Computed values

Within HISS+SOC, a (010)-cut slab of In3IrRh2 (thickness ≈ 13 Å, indexed as {110} in the underlying cubic cell) is found to have a density of states within about 0.2 eV of the Fermi level of 0.358 states/eV per atom.
The (11-20) face of CuHfZn in P-6m2 (8.6 Å thick film) was studied in DFT (r2SCAN), where its density of states within about 0.2 eV of the Fermi level equals 0.927 states/eV per atom.